Computed values

Crystal; System; Method; Shortest adsorbate-to-substrate H–Si bond distance [Å]
atomic H adsorbed on Si-terminated PtSi(011) (axes b < a < c) precovered with 10.1 Si per nm²; slab area 1.58 × 10⁻¹⁴ cm² per cell; rev-vdW-DF2; 1.51